{"compound": "otherwise H-covered Si(001)-2×1", "system": "band of the antisymmetric Si-H stretch of SiH2 bonded to Cl and Si (one mode per cell) at the reacting site after the step SiH2Cl2(g) → SiH2Cl* + Cl* (at the two atoms of one dimer (bare Si and bare Si)), 2.4 nm² cell", "method": "rev-vdW-DF2", "remark": "the product may have lower forms", "harmonic vibrational wavenumber ν̃ [1/cm]": 2147}
{"compound": "amorphous SiO₂ surface with 4.1 OH groups per nm²", "system": "band of the Si-Cl stretch of Cl bonded to Si (mixed with the skeletal bend at Si bonded to two C, Cl and O; one mode per cell) at the reacting site after the step O-H* + SiMe3Cl → O-SiMe2Cl* + CH4, in-plane cell area of 1.5 nm²", "method": "rev-vdW-DF2", "remark": "such values missed their lab check in r2SCAN+rVV10; one small patch, and a learned potential made the glass; the product may have lower forms; less sure, as it couples to atoms that were held", "harmonic vibrational wavenumber ν̃ [1/cm]": 446}